crystal  functional  remark  d_min(Al–Rh), adsorbate Al to surface Rh [Å]  d_min(Cl–Rh), adsorbate Cl to surface Rh [Å]  r(Al–C) within the adsorbate [Å]  r(C–H) within the adsorbate [Å]  r(Al–Cl) within the adsorbate [Å]
Al(CH3)Cl/Rh(100)  rev-vdW-DF2  some starts fell apart, so it may be short-lived  2.47  2.49  1.96  1.10  2.38